## I4/mcm Ta5Si3(110) on P3121 AlAsO4(10-12), fit 2
r2SCAN+rVV10 results
shortest interatomic distance across the interface: 1.91 Å

## Fm-3m Pd(100) on P63mc GaN(10-10)
r2SCAN+rVV10 results
shortest interatomic distance across the interface: 2.05 Å
interface dipole: 0.132 eV

## Fm-3m TiN(100) on P213 RuSi(100)
r2SCAN+rVV10 results
shortest interatomic distance across the interface: 2.09 Å
interface dipole: -1.85 eV

## P63/mmc Zr(0001) on C2/c Ba2ZnO3(010)
r2SCAN+rVV10 results
shortest interatomic distance across the interface: 2.02 Å
interface dipole: 3.62 eV

## BaAu2P4(001) (Fddd) deposited on MgO2H2(0001) (P-3m1)
r2SCAN+rVV10 results
shortest interatomic distance across the interface: 2.46 Å

## TiC(100) (Fm-3m) deposited on CaTiO3(001) (Pnma)
r2SCAN+rVV10 results
shortest interatomic distance across the interface: 1.42 Å
interface dipole: 0.746 eV

## MgGeO3(110) (C2/c) deposited on C(111) (Fd-3m)
r2SCAN+rVV10 results
shortest interatomic distance across the interface: 1.40 Å

## P4/mmm TiAlN2(001) [rock salt (100)] on I-43m Li3NbO4(100)
r2SCAN+rVV10 results
shortest interatomic distance across the interface: 1.84 Å
interface dipole: 0.252 eV

## Ti2AlC(0001) (P6_3/mmc) deposited on RbAu(110) (Pm-3m)
r2SCAN+rVV10 results
shortest interatomic distance across the interface: 2.61 Å
interface dipole: 2.41 eV

## Ni2Si(001) (Pnma) deposited on ZrO2(110) (Fm-3m), lattice match 2
r2SCAN+rVV10 results
shortest interatomic distance across the interface: 1.74 Å
interface dipole: 2.21 eV

## Sn(110) (I4_1/amd) deposited on AlInN2(010) (Pmc2_1) [wurtzite (10-10)], lattice match 2
r2SCAN+rVV10 results
shortest interatomic distance across the interface: 2.18 Å
interface dipole: 0.378 eV

## NbRh3(100) (Pm-3m) deposited on Ba2ZrO4(001) (I4/mmm)
r2SCAN+rVV10 results
shortest interatomic distance across the interface: 2.08 Å
interface dipole: 4.67 eV

## ZrS(001) (P4/nmm) deposited on NdS2(100) (P2_1/c)
r2SCAN+rVV10 results
shortest interatomic distance across the interface: 2.92 Å
interface dipole: -1.21 eV

## Rh(100) (Fm-3m) deposited on Ga2O3(100) (C2/m)
r2SCAN+rVV10 results
shortest interatomic distance across the interface: 2.33 Å
interface dipole: 0.571 eV

## Ni3S2(10-11) (R32) deposited on BaWO4(001) (I4_1/a)
r2SCAN+rVV10 results
shortest interatomic distance across the interface: 2.06 Å
interface dipole: 0.810 eV

## C2/m NbTe2(20-1) on Fm-3m AgBr(111)
r2SCAN+rVV10 results
shortest interatomic distance across the interface: 2.70 Å
interface dipole: -1.22 eV

## P6/mmm HfB2(10-11) on Pm-3m KZnF3(100)
r2SCAN+rVV10 results
shortest interatomic distance across the interface: 2.06 Å
interface dipole: 0.113 eV

## Be(0001) (P6_3/mmc) deposited on Pd3P2S8(0001) (P-3m1)
r2SCAN+rVV10 results
shortest interatomic distance across the interface: 2.03 Å
interface dipole: -0.279 eV

## TaNi2(001) (I4/mmm) deposited on Al2O3(100) (C2/m), lattice match 2
r2SCAN+rVV10 results
shortest interatomic distance across the interface: 2.12 Å
interface dipole: 1.78 eV

## Fd-3m YRh2(100) on Pnma Ba3GeO(010)
r2SCAN+rVV10 results
shortest interatomic distance across the interface: 2.23 Å
interface dipole: 2.18 eV

## Hf5Te4(100) (I4/m) deposited on BN(0001) (P6_3/mmc)
r2SCAN+rVV10 results
shortest interatomic distance across the interface: 3.48 Å
interface dipole: 0.146 eV

## YZn(100) (Pm-3m) deposited on Ag2ZnSiO4(010) (Pc)
r2SCAN+rVV10 results
shortest interatomic distance across the interface: 2.01 Å
interface dipole: -1.71 eV

## NiSb2(101) (Pnnm) deposited on RuGa2(010) (Fddd)
r2SCAN+rVV10 results
shortest interatomic distance across the interface: 2.32 Å
interface dipole: -0.325 eV

## CaB2O4(101) (Pbcn) deposited on BaAu2P4(001) (Fddd)
r2SCAN+rVV10 results
shortest interatomic distance across the interface: 1.76 Å